Simulation summary

| Formula | Symmetry | Case | Functional | Remark | Result | expt. |
|---|---|---|---|---|---|---|
| half-Heusler TiNiSn | - | neutral vacant Ni site, 24-atom cell, from the pure elements | DFT-LDA | doubtful: it includes the strain energy of another functional's geometry | ΔEf 2.55 eV | - |
| trigonal ZrTiS4 | P-3m1, No. 164 | neutral vacant Ti site, 24-atom cell, from the pure elements | vdW-DF-C09 | - | ΔEf 7.50 eV | - |
| 4H-ZnSe | P63mc | (10-10) surface, 3.4 Å film | HSE06@PBE | - | theoretical band-gap energy 3.17 eV | bulk ZnSe (F-43m): band gap 2.69 eV (bulk, UV-Vis absorption) |
| CsCl-type MgAu (1 1 0) | - | 4.7 Å film | GGA-PBE | - | average nearest-neighbor distance 2.800 Å; extent of the slab's atomic coordinates along the surface normal 2.373 Å; shortest nearest-neighbor distance 2.800 Å | - |
| TaTiSi2 | Cmmm | (010) surface, 11.4 Å film | GGA-PBEsol | - | E_vac − EF 3.96 eV | - |
| bcc In | - | substitutional Zn, 1 in 32 | BLYP | doubtful | DOS within ~0.4 eV of EF 0.521 states/eV per atom | - |
| orthorhombic BaSrRu2O6 | Amm2, No. 38 | neutral Ru self-interstitial, 30-atom cell | GGA-PBE | - | DOS within ~0.4 eV of EF 0.442 states/eV per atom | - |
| HfSnMoS6 | - | Sn-site Ga in a sheet, 1 in 4 | GGA-PBEsol | doubtful | E_vac − EF 5.41 eV | - |